The recoil ejection of SiH3 from the surface of initially bare Si(111), with adatoms and rest atoms (2×2), then modified (added H: 15.6 per nm²) (SiH₃ group with 1 Si–Si back-bond and its Si at 0.73 Å below the outermost atom, launched as a whole along the outward normal, 1.54 nm² surface cell, T = 0 K) was studied in r²SCAN (remark: Bader's method divides the host's own bonds unreliably), where its Bader charge of the kicked Si (before the kick) equals 1.89 e and its mean Bader charge of the Si bonded to it (before the kick) equals 0.62 e. The recoil ejection of SiF from the surface of Si0.5Ge0.5(100)-(2×1), with one H on each dimer atom, then modified (H replaced by F: 0.8 per nm²) (kick along the outward normal to the group SiF as a whole, which has 2 Si-Si and 1 Si-Ge bonds to the surface and whose Si lies 1.57 Å below the highest atom, 1.22 nm² cell at 0 K) was studied in r²SCAN (remark: Bader's method divides the host's own bonds unreliably), where its Bader charge of the kicked Si (before the kick) equals 0.84 e, its mean Bader charge of the Ge bonded to it (before the kick) equals 0.09 e and its mean Bader charge of the Si bonded to it (before the kick) equals 0.21 e.